Computed values

Calculations on the aqueous cleavage of the Ti-O bond of TiF3-OSi(OH)3 (a cluster model of a silicate of Ti) by HF2⁻ (3 further explicit waters, etchant at 1 mol/L, a path on which the metal first binds the new group) with PBE0-D3(BJ)/SMD//B3LYP-D4 (remark: this method missed its lab check; includes the metal's uptake of water; the metal may hold too few waters; forms with a further bridge, which can be much lower, were left out) yield a Gibbs free energy of association of the separated reactants into the reactant complex at 25 °C of -48.5 kJ mol⁻¹, a G(TS1) − G(separated reactants) for Ti–F bond formation with H transfer at 25 °C of -16.0 kJ mol⁻¹, a ΔG of the first intermediate (bond unbroken, new non-aqua ligand on the metal) vs. separated reactants at 25 °C of -64.3 kJ mol⁻¹, a relative free energy of TS2 at 25 °C (Ti-F bond formation, separated reactants taken as zero) of -37.8 kJ mol⁻¹, a Gibbs free energy of the second intermediate (bond intact, new non-water ligand on the metal) relative to the separated reactants at 25 °C of -60.9 kJ mol⁻¹ and a ΔG of INT3 vs. separated reactants (bond intact, new ligand other than H2O on the metal, 25 °C) of -75.9 kJ mol⁻¹. Calculations on a B atom (in B2H6; bonded to 4 H) of reacted B2H6 (rearranged) on hydroxyl-covered monoclinic HfO₂(001) with a bridging OH density of 7.6 × 10¹⁴ cm⁻² (coverage 0.95 per nm²) with r2SCAN ΔSCF on r2SCAN+rVV10 geometries (remark: its lab check passed, but had no case like this; other products may be lower) yield a B 1s binding energy (referenced to the vacuum level of the adsorbate-free surface, calibrated to one measured line) of 193.60 eV. With r2SCAN+rVV10, we obtain for a Ga atom (in C4H10GaO3; bonded to O and C, and to 2 O of the surface) of the adsorbed product of the step O-GaEt2* + O3 → O-GaEt(OOOEt)* (earlier: GaEt3 binds at O-H and loses Et as C2H6) on α-cristobalite SiO₂(101) with 4.9 Q³ silanols/nm² (coverage 0.61 per nm²) (remark: the product may have lower forms) a gallium–oxygen bond length of 1.85 Å, a gallium–carbon bond length of 1.94 Å, a min. Ga-O bond length (to surface) of 1.82 Å, a largest Ga(adsorbate)–O(surface) bond distance of 2.14 Å and a vertical position with respect to the top non-H surface atom prior to adsorption of 1.0 Å. With HSE06, we obtain for Hf on Al's site next to N on O's site in alpha-Al2O3 in R-3c (in its lowest form at each charge) (remark: the supercell may bias an open shell's anisotropy; not checked against measurements) an ε(0/-1) − E_VBM at ΔV/V = -1.5% (hydrostatic) of 7.535 eV, an ε(0/-1) − E_VBM at ΔV/V = +1.5% (hydrostatic) of 7.430 eV, a defect level E(0/-1) − Ev, (001) biaxial strain of -2% of 7.572 eV, a defect level E(0/-1) − Ev, (001) biaxial strain of +2% of 7.127 eV, a Fermi level above EV at which the stable charge state changes between 0 and -1, for the lowest-energy defect orientation at -1% strain under uniaxial stress along [100] of 7.474 eV and a Fermi level above EV at which the stable charge state changes between 0 and -1, for the lowest-energy defect orientation at +1% strain under uniaxial stress along [100] of 7.401 eV. Calculations on a Ga atom (bonded to 3 C, and to N of the surface) of intact adsorbed GaMe3 on clean (101̄0) surface of GaN (coverage 1.01 per nm²) with r2SCAN+rVV10 (remark: at best metastable, as a reacted form is lower) yield a min. Ga-C bond distance of 1.98 Å, a distance from Ga to its farthest bonded C neighbor of 2.03 Å, a d(Ga–N_surf) of 2.09 Å and a vertical position with respect to the top non-H surface atom prior to adsorption of 2.0 Å. Calculations on the gas-phase dissociative ionization e⁻ + C2F5CH2OH → CF3CF2CH2⁺ (rearranged) + OH + 2 e⁻ (parent molecule: 2,2,3,3,3-pentafluoro-1-propanol) with CCSD(T)//ωB97X-D3(BJ) yield a thermodynamic energy threshold E_thr at 0 K of 12.18 eV. Calculations on the S_Ge–Bi_Ge pair in diamond-cubic germanium in Fd3̄m, #227 (at the measured lattice, charge -1, atom: Ge with 1 S at 2.27 Å and 3 Ge at 2.42 to 2.49 Å, 2.3 Å from the defect) with PBEsol ΔSCF on r2SCAN geometries (remark: such values missed their lab check; one k-point can split like atoms by about 0.3 eV) yield a change in germanium 2p binding energy from its perfect-crystal value of 0.12 eV. With rev-vdW-DF2, we obtain for *SiI₃CH₂CHCH₂ → *SiI₂CH₂CHCH₂ + *I on the Co/Si-terminated CoSi₂(110) facet (remark: this method missed its lab check) a forward activation barrier from the adsorbed reactant of 0.53 eV and a transition-state energy referenced to the vapor-phase reactant of -1.22 eV. Calculations on an O atom (bonded to 1 In, 1 Ga and 2 Zn; 2.84 Å from the defect) at interstitial H (charge +1; as a hydroxyl; nearest metals Zn at 2.4 Å, Zn at 2.4 Å, Zn at 2.4 Å, Zn at 2.6 Å and In at 2.7 Å) in In-Ga-Zn oxide (amorphous, 1:1:4 metal atomic ratio) with HSE06 on r2SCAN geometries (remark: such values missed their lab check; a learned potential made the glass; includes a lasting rearrangement of the glass) yield a C_Q (e²qQ/h) of ¹⁷O of 2.01 MHz. With PBEsol on rescaled r2SCAN geometries, we obtain for a freestanding nanowire (growth direction [100], diameter 2.04 nm) of iridium (Ir) in Fm3̄m, #225 (88 atoms per repeat, 300 K, current along the wire) (remark: not checked against measurements) a ballistic conductance at E − EF = -0.2 eV of 35.5 G₀, a ballistic conductance at E − EF = -0.1 eV of 35.2 G₀, a ballistic conductance at E − EF = +0.1 eV of 32.1 G₀ and a ballistic conductance at E − EF = +0.2 eV of 37.2 G₀. Calculations on in-plane migration of the F interstitial along the Σ5 (310)[001] symmetric tilt boundary of CsCl-structure RuAl with RPBE (remark: not checked against measurements) yield an energy barrier to migration along [001] of 0.23 eV, an energy barrier to migration along [13̄0] of 2.47 eV, an excess migration barrier over bulk for the easiest direction of 0.13 eV and a migration barrier in the easiest direction minus the bulk's, plus the segregation energy of -2.49 eV. Calculations on solid Hf(C15H39N4Si3)(NHtBu) (C15H39N4Si3 has SMILES C[Si](C)(C)[N-]CCN(CC[N-][Si](C)(C)C)CC[N-][Si](C)(C)C) (molecular crystal, space group Cc, 2 formula units per primitive cell, hypothetical packing copied from the Zr analogue, an ordered model of a disordered crystal) with r2SCAN+rVV10//rev-vdW-DF2 (remark: the same calculation in rev-vdW-DF2 missed its lab check on differences between like compounds; melting and decomposition are ignored) yield a decadic logarithm of the saturation pressure p_sat in Pa at 25 °C of -6.3, a decadic logarithm of the saturation pressure p_sat in Pa at 150 °C of 0.7, a decadic logarithm of the saturation pressure p_sat in Pa at 200 °C of 2.5, a decadic logarithm of the saturation pressure p_sat in Pa at 250 °C of 3.9 and a sublimation point at 1 Torr of 463 K. Calculations on interstitial O near the interface of SiO2 on the polar faces of Al0.25Ga0.75N (0.4 Å into the amorphous SiO2 from interface 2, the N face, (000-1), of Al0.25Ga0.75N against SiO2, bonded to 1 N + 1 Si at charge +1, bonded to 1 Al + 1 Ga + 1 Si at charge -2) with r2SCAN (remark: one site in one model; includes a wider rearrangement of the stack; the same calculation in HSE06 missed its lab check) yield a +1/0 CTL relative to the Al₀.₂₅Ga₀.₇₅N VBM of 0.39 eV. Calculations on yttrium-doped HfO₂ in the polar Pca2_1 phase, Y on 12.5% of cation sites with compensating V_O on 3.12% of O sites ((111) film at -2% biaxial strain, one quasi-random Hf28Y4O62 cell, single domain, axis 1 the long one and 3 along the polarization as counted from fluorite) with PBEsol (remark: not checked against measurements) yield an effective thin-film piezoelectric coefficient d33,f (substrate-clamped, along the surface normal) of -2.13 pm/V. Calculations on Al-for-Si substitution at the CSL interface of tetragonal MoSi₂(110) and TiN(111) (Ti-terminated) (one solute atom per 0.71 nm², matched at 4:9 surface cells, rotated by 0.1°, TiN strained by 0.9% and 0.6%) with RPBE (remark: not checked against measurements; an idealized interface, with no sites tried inside the TiN) yield a solute segregation energy to the energetically preferred site from a substitutional site in bulk MoSi₂ (negative if bound) of 0.03 eV. Calculations on CH₃OH* → CH₂OH* + H* on Cp-precovered Ru(101̄5) (1.8 Cp/nm²) (1.69 nm² cell) with harmonic transition-state theory on optB88-vdW//rev-vdW-DF2 (remark: the same calculation in rev-vdW-DF2 missed its lab check on clean surfaces' barriers; the barrier may be too high, as the path starts above the reactants' lowest state; any barrier to entering the layer is left out) yield a decadic logarithm of the reactive sticking coefficient at 300 °C in the absence of blocking by the layer of -2.9.